Calculated properties

Calculations on Ga₄Al₆BiSb₇As₂ in No. 1 with r2SCANh yield a net spin moment of 0.0 μB/atom.

Calculations on Zr4N3 in P4/mmm with r2SCAN yield a net spin moment of 0.0 μB/atom.

Calculations on TiCuAl₄ in No. 139 with PBEsol yield a net spin moment of 0.0 μB/atom.

With r2SCAN+rVV10, we obtain for Y2TeS2 in Immm a net spin moment of 0.0 μB/atom.

With r2SCAN+U, we obtain for FePdO₂ in No. 166 a net spin moment of 0.0 μB/atom.

With r2SCAN, we obtain for Li₅Sn₂ in No. 166 a net spin moment of 0.0 μB/atom.

With r2SCAN, we obtain for MgMoAl2B8 in P6/mmm a net spin moment of 0.0 μB/atom.

Calculations on Nb(BO₃)(TeO₃) in No. 143 with r2SCAN+rVV10 yield a net spin moment of 0.0 μB/atom.